DFT results

## shorted metal-ferroelectric-metal structure of Pca2_1 Hf$_{0.5}$Zr$_{0.5}$O$_2$(111) with Ru(0001) as top and bottom electrodes, 6 cation planes thick, ordered alloy, hcp Ru strained to fit the film, abrupt single-domain model, polarization counted from cubic fluorite, with Sn in place of all the outermost cations at its top interface, at the bottom electrode
RPBE on r2SCAN+rVV10 geometries results
remark: the same calculation in r2SCAN+rVV10 missed its lab check; includes any change in the interface's bonding
ΔΦ$_B$ for electrons (P away from electrode − P toward electrode): -0.24 eV

## shorted metal-ferroelectric-metal structure of Pca2_1 Hf$_{0.5}$Zr$_{0.5}$O$_2$(001) with W(110) as top and bottom electrodes, 8 cation planes thick, ordered alloy, bcc W strained to fit the film, abrupt single-domain model, polarization counted from cubic fluorite, with Mo in place of all the outermost cations and 1 O added for each outermost cation at its top interface, at the top electrode
PBEsol on r2SCAN+rVV10 geometries results
remark: the same calculation in r2SCAN+rVV10 missed its lab check; sensitive to spin; includes any change in the interface's bonding
ΔΦ$_B$ for electrons (P away from electrode − P toward electrode): 0.03 eV

## a shorted capacitor of wurtzite Al0.67Sc0.33N (0001) between Pt(111) electrodes, 8 cation planes thick, ordered alloy with zigzag chains of the rarer cation, fcc Pt strained to fit the film, abrupt single-domain model, with W in place of the metal of the electrode's first plane at its top interface, at the bottom electrode
TASK on r2SCAN+rVV10 geometries results
remark: the same calculation in r2SCAN+rVV10 missed its lab check; an electrode reconstructed; includes any change in the interface's bonding
ΔΦ$_B$ for electrons (P away from electrode − P toward electrode): -0.47 eV

## short-circuited TaC(110)/wurtzite AlN(0001)/TaC(110) capacitor, 8 cation planes thick, rock-salt TaC strained to fit the film, abrupt single-domain model
TASK on r2SCAN+rVV10 geometries results
remark: the same calculation in r2SCAN+rVV10 missed its lab check; an electrode reconstructed; includes any change in the interface's bonding
ΔΦ$_B$ for electrons (P away from electrode − P toward electrode): 0.09 eV